DFT results

Y2Ir4ZnSi3 (P-4m2)
functional: r²SCAN
minimum iridium–silicon bond distance d_min: 2.34 Å
minimum iridium–zinc bond distance d_min: 2.46 Å
minimum yttrium–iridium bond distance d_min: 3.11 Å

C4S3Cl4 (P-1)
functional: r2SCAN+rVV10
conduction-band density-of-states effective mass: 7.1 m0
effective density of states at the conduction band edge at 300 K: 4.7e+20 cm⁻³
energy separation between the two lowest conduction bands: 0.00 eV
hole effective mass mp*: 5.9 m0
DOS effective mass m*_DOS (holes): 5.5 m0
effective density of states in the valence band at 300 K: 3.2e+20 cm⁻³

La2SnAs4 (P-4m2)
functional: r2SCAN+rVV10
minimum tin–arsenic bond distance d_min: 2.82 Å
distance between nearest arsenic atoms: 2.86 Å
minimum lanthanum–arsenic bond distance d_min: 3.11 Å

BaDyCo4O7 (Cmc21)
functional: r2SCAN+U
electron band mass: 16.00 m0

Nb2Co4Zn3 (C2/m)
functional: r²SCAN
elastic modulus c44: 57.7 GPa
elastic modulus c55: 60.3 GPa
elastic modulus c66: 92.0 GPa
elastic modulus c15: 32.1 GPa
elastic modulus c25: -36.2 GPa
elastic modulus c35: 10.1 GPa

CdZnS2 (I-42d)
functional: r²SCAN
EFG tensor eigenvalue Vzz for Cd: 2.41 ×10²¹ V/m²
asymmetry parameter η of the Cd EFG tensor: 0.00
EFG tensor eigenvalue Vzz for Zn: -0.58 ×10²¹ V/m²
asymmetry parameter η of the Zn EFG tensor: 0.00
Zn NQCC (absolute value): 1.71 MHz
highest Zn NQR frequency: 0.513 MHz

CsAsTeO6 (P312)
functional: r²SCAN
minimum arsenic–oxygen bond distance d_min: 1.85 Å
minimum tellurium–oxygen bond distance d_min: 1.94 Å
minimum cesium–oxygen bond distance d_min: 3.06 Å

ZnVAsO6 (P-31c)
functional: r²SCAN
⟨V_Bader⟩(Zn): 9.1 Å³
⟨V_Bader⟩(V): 6.1 Å³
⟨V_Bader⟩(As): 5.7 Å³
⟨V_Bader⟩(O): 11.6 Å³

Ba8PdPt3 (R-3m)
functional: r2SCAN+rVV10
absorptive part of the interband relative permittivity at 0.5 eV: 36
absorptive part of the interband relative permittivity at 0.75 eV: 22
absorptive part of the interband relative permittivity at 1 eV: 17
absorptive part of the interband relative permittivity at 1.25 eV: 13
absorptive part of the interband relative permittivity at 1.5 eV: 12
absorptive part of the interband relative permittivity at 2 eV: 7.0

Sr7Hf(BO3)6 (R-3)
functional: r²SCAN
B NQCC (absolute value): 2.60 MHz
highest B NQR frequency: 1.33 MHz

La2FeZnC (P4/mmm)
functional: r²SCAN
normalized volume derivative of the magnetic moment, (V/M)(dM/dV): 1.08
K: 75.6 GPa

HfNiAl5 (P4/mmm)
functional: r²SCAN
electronic density of states N(EF) with SO coupling: 0.33 per eV per atom
E_coh (SOC): 4.53 eV/atom